| compound | space group | case | theory | N(E) within ~0.2 eV of E_F [states/eV per atom] | elastic strain energy [meV per atom] | shear stress component [GPa] |
|---|---|---|---|---|---|---|
| Al2CuNiCo | P3m1, No. 156 | +1.5% shear strain between [0001] and [1-100] | HISS | 0.342 | 0.434 | 0.734 |